First-principles data

[Pt(C2H4NO2)(H2O)2]⁺ in aqueous solution, square planar, singlet, ligand bound by 1 amine N and 1 carboxyl O; ligand, in any protonation state: glycinate by B3LYP-D4/C-PCM with 12 explicit outer waters -> average Pt–O(carboxyl) bond length 1.996 Å, ⟨r(Pt–N_amine)⟩ 2.028 Å, average Pt–OH₂ bond length 2.076 Å, number of solute–outer water hydrogen bonds with the solute as donor 5, no. of H-bonds accepted from outer H₂O 4